{"compound": "B33 ZrNi", "system": "Hf_Zr center, substituted fraction x = 1/12", "method": "PBE", "ΔE_sub [eV]": -0.08}
{"compound": "Li2Si", "space_group": "R-3m", "system": "As_Si center, substituted fraction x = 1/8", "method": "SevenNet-l3i5 (machine-learned potential)", "ΔE_sub [eV]": -1.16}
{"compound": "ordered LiCl0.75Br0.25", "space_group": "Cmmm", "system": "Se_Br center, substituted fraction x = 1/4", "method": "LDA", "ΔE_sub [eV]": 3.38}
{"compound": "RbZn4As3", "space_group": "P4/mmm", "system": "Cs_Rb center, substituted fraction x = 1/4", "method": "TPSS", "remark": "doubtful: it includes the strain energy of another functional's geometry", "ΔE_sub [eV]": -0.08}
{"compound": "MoPt2-type WPt2", "system": "Nb_W center, substituted fraction x = 1/9", "method": "PBEsol", "ΔE_sub [eV]": -1.15}
{"compound": "CuMnO2", "space_group": "P-1", "system": "Ag substituting for Cu, 1 in 8", "method": "PBEsol", "ΔE_sub [eV]": 0.48}
{"compound": "TaW3S8", "space_group": "Pmm2", "system": "Nb substituting for W (site 3 of 3), 1 in 6", "method": "PET-OMAD-S (machine-learned potential)", "remark": "doubtful: it includes the strain energy of another functional's geometry", "ΔE_sub [eV]": -0.91}
{"compound": "HfTeSe", "space_group": "P3m1", "system": "S_Se center, substituted fraction x = 1/9", "method": "PET-MAD-S 1.6 (machine-learned potential)", "remark": "doubtful: it includes the strain energy of another functional's geometry", "ΔE_sub [eV]": -0.40}